DFT results

non-crystalline InGaZnO4, Zn atom (neighbours O at 1.89, 1.95 and 1.99 Å; nearest metal Zn at 2.89 Å; 2.05 Å from the defect) at an O vacancy holding one H (charge 0; as H on metal; the missing O was bonded to 1 In, 1 Ga and 1 Zn; nearest metals In at 1.9 Å, Zn at 2.0 Å, Ga at 2.3 Å, In at 2.8 Å and In at 3.5 Å)
functional: LAK on r2SCAN geometries
remark: not checked against measurements; a learned potential made the glass; it may ionize in a larger cell; the isotropic part lacks core polarization; this form is never the stable one in HSE06
a_iso(⁶⁷Zn): 146 MHz
smallest-magnitude ⁶⁷Zn A-tensor principal component: 137 MHz
intermediate-magnitude principal value of the ⁶⁷Zn hyperfine tensor: 142 MHz
principal value of A(⁶⁷Zn) with the largest magnitude: 158 MHz